Computed values

When intermetallic NbRu<sub>5</sub>CoAl<sub>5</sub> (space group I-4m2) is calculated with r2SCAN+rVV10, the density of states within about 0.4 eV of the Fermi level is 0.528 states/eV per atom.

We ran DFT-PBEsol on intermetallic Mn<sub>2</sub>FeAl<sub>3</sub> (space group P4/mmm) and found that its density of states within about 0.4 eV of the Fermi level is 0.875 states/eV per atom and its largest spin moment on one atom is 2.067 μB.

When Sr<sub>2</sub>N<sub>2</sub>S (space group C2/c) is calculated with DFT-r2SCAN, the density of states within about 0.4 eV of the Fermi level is 0.589 states/eV per atom.

We ran DFT-HSE06 on intermetallic Ti<sub>4</sub>Ru<sub>3</sub> (space group R-3) (in the Ti<sub>4</sub>Co<sub>3</sub> lattice) and found that its density of states within about 0.4 eV of the Fermi level is 0.516 states/eV per atom.